hexagonal Co (P6_3/mmc, hexagonal), interstitial P (P(i)), FM, lowest-energy site, P coordinated by 8 Co
functional: RPBE
energy quantum of the softest of the three localised phosphorus vibrations with the host held fixed: 41 meV
P vibrational energy ħω (middle of three modes, frozen host lattice): 46 meV
energy of the highest of the three local vibrational modes of P in a frozen host lattice: 61 meV